DFT results

DD-PBE0 on HSE06 geometries gives scandium substituting for hafnium in ordered Hf0.5Zr0.5O2 [Pc] (polar orthorhombic phase, Hf and Zr in alternate (001) planes, charge +1, spin 1, about C1 symmetry, nucleus: Zr with 7 O at 2.10 to 2.24 Å, 2.16 Å from the atom with the most spin) (remark: a lower, rearranged state exists; the isotropic part is numerically unsure by about 3 MHz; the isotropic part lacks core polarization) an isotropic component of the ⁹¹Zr hyperfine tensor of 5.98 MHz.
HSE06 hybrid DFT gives the oxygen–titanium complex (O_i–Ti_Zr) in baddeleyite (ZrO2) (charge +1, spin 1/2, about C1 symmetry, nucleus: Zr with 8 O at 2.10 to 2.37 Å, 2.2 Å from the atom with the most spin) (remark: the isotropic part is numerically unsure by about 3 MHz; the isotropic part lacks core polarization) an isotropic component of the ⁹¹Zr hyperfine tensor of 9.44 MHz.